missing oxygen atom near the interface of o-Hf₀.₅Zr₀.₅O₂(100) on a-Al₂O₃, depth in a-Al₂O₃ = 0.0 Å, relative to interface 1 by HSE (remark: one site in one model; a lower structure may be missing; this method missed its lab check) → position of the +2/+1 level above the valence-band top of orthorhombic Hf₀.₅Zr₀.₅O₂ 4.23 eV
interstitial H near the interface of orthorhombic Hf0.5Zr0.5O2(100) on amorphous SiO2, 1.8 Å into the amorphous SiO2 from interface 1, bonded to 1 O at charge +1, bonded to 1 Si at charge -1 by HISS (remark: one site in one model; its depth differs with its charge; the same calculation in HSE06 missed its lab check) → position of the +1/-1 level above the valence-band top of orthorhombic Hf₀.₅Zr₀.₅O₂ 4.80 eV